Calculated properties

[r2SCAN molecular dynamics] AlN(0001) with every top Al capped, three quarters by NH2 and one quarter by NH3, recoil ejection of NH2 from the surface, individual trajectory after a 5.31 eV surface-normal kick toward the vacuum on NH2 as a whole, linked to the slab by 1 N–Al bond, its N located 0.57 Å below the uppermost atom, 1.00 nm² cell at 0 K: magnetic moment within the NH2's atomic spheres (at 6.83 fs) = 0.00 μB, magnetic moment within the NH2's atomic spheres (at 14.23 fs) = 0.00 μB, magnetic moment within the NH2's atomic spheres (at 22.91 fs) = 0.00 μB, magnetic moment within the NH2's atomic spheres (at 33.41 fs) = 0.00 μB, magnetic moment within the NH2's atomic spheres (at 45.41 fs) = 0.36 μB, magnetic moment within the NH2's atomic spheres (at 60.41 fs) = 0.43 μB